Computed values

* CsIn2NpCl6 in R3: r2SCAN+rVV10 nearest-neighbour bond length d(Np–Cl) 2.72 Å, nearest-neighbour bond length d(In–Cl) 2.91 Å, nearest-neighbour bond length d(Cs–Cl) 3.33 Å
* C16H10HgN4S4 in C2: r2SCAN+rVV10 nearest-neighbour bond length d(C–H) 1.08 Å, nearest-neighbour bond length d(C–N) 1.32 Å, nearest-neighbour spacing d(C–C) 1.39 Å, nearest-neighbour bond length d(N–S) 1.65 Å, nearest-neighbour bond length d(C–S) 1.73 Å, nearest-neighbour bond length d(Hg–S) 2.37 Å
* CsTlCl2 in R-3m: r2SCAN+rVV10 nearest-neighbour bond length d(Tl–Cl) 3.22 Å, nearest-neighbour bond length d(Cs–Cl) 3.42 Å
* K2TlRhCl6 in R-3: r2SCAN+rVV10 nearest-neighbour bond length d(Rh–Cl) 2.35 Å, nearest-neighbour bond length d(Tl–Cl) 3.02 Å, nearest-neighbour bond length d(K–Cl) 3.15 Å
* Cu5PuBr12 in C2/m: r2SCAN+rVV10 nearest-neighbour bond length d(Cu–Br) 2.44 Å, nearest-neighbour bond length d(Pu–Br) 2.79 Å
* NiPd2Zn3 in P-3m1: DFT-r2SCAN nearest-neighbour bond length d(Pd–Zn) 2.52 Å, nearest-neighbour bond length d(Ni–Zn) 2.54 Å
* C4H10CaN2O5 in P-1: r2SCAN+rVV10 nearest-neighbour bond length d(O–H) 0.98 Å, nearest-neighbour bond length d(N–H) 1.01 Å, nearest-neighbour bond length d(C–H) 1.09 Å, nearest-neighbour bond length d(C–O) 1.26 Å, nearest-neighbour bond length d(Ca–O) 2.37 Å
* Cs6NbF12 in R-3: DFT-r2SCAN nearest-neighbour bond length d(Nb–F) 1.91 Å, nearest-neighbour bond length d(Cs–F) 2.78 Å
* YAg2SbS4 in P2/m: DFT-r2SCAN nearest-neighbour bond length d(Y–S) 2.74 Å, nearest-neighbour bond length d(Sb–S) 2.75 Å, nearest-neighbour bond length d(Ag–S) 2.76 Å
* Tl2U2TiS6 in C2/m: r2SCAN+rVV10 nearest-neighbour bond length d(Ti–S) 2.54 Å, nearest-neighbour bond length d(U–S) 2.72 Å, nearest-neighbour bond length d(Tl–S) 3.16 Å
* K2Hg7 in P-3m1: DFT-r2SCAN nearest-neighbour spacing d(Hg–Hg) 3.03 Å, nearest-neighbour bond length d(K–Hg) 3.61 Å
* CaLa2YSe4 in P2/m: r2SCAN+rVV10 nearest-neighbour bond length d(Y–Se) 2.89 Å, nearest-neighbour bond length d(Ca–Se) 2.91 Å, nearest-neighbour bond length d(La–Se) 3.04 Å